First-principles data

Q: What does HSE06 give for orthorhombic ordered Ba₀.₂₅Sr₀.₇₅O₂ in Fmmm, #69 (-3% strain along [001], no Poisson relaxation)?
A: The calculated smallest direct gap is 4.206 eV, the energy relative to the unstrained cell is 10.32 meV/atom and the uniaxial stress, positive in tension is -7.014 GPa.

Q: What does HSE06 give for trigonal In₂Al₄As₅Sb in P3m1, #156 (at p = 8 GPa)?
A: The calculated smallest direct gap is 1.638 eV.

Q: What does HSE06 give for Li4Ge2S5O in Cm?
A: The calculated smallest direct gap is 1.752 eV and the hole mass (harmonic mean over directions) is 0.849 m_e.

Task: estimate the PBEsol result for BaGeAs2O8 in C2/m (-0.8% biaxial strain in the (001) plane).
Answer: calculated smallest direct gap 2.964 eV

Task: estimate the GW (G0W0 from PBE) result for perovskite KZnF3 in Pm-3m (-1.2% biaxial strain in the (110) plane).
Answer: calculated smallest direct gap 9.140 eV

Q: What does PBEsol give for rhombohedral Fr₃Rb₂AgSbP in R3m, #160 (in the unit cell of Fr₃K₂AgSbP)?
A: The calculated smallest direct gap is 1.222 eV.

Q: What does HSEsol give for rhombohedral CsLaSTe in R3m, #160?
A: The calculated smallest direct gap is 2.745 eV.

Q: What does r²SCAN+D3(BJ) give for monoclinic ordered Ti₀.₅Zr₀.₅SSe in C2/m, #12 (in the unit cell of HfZrS₂Se₂)?
A: The calculated smallest direct gap is 0.401 eV.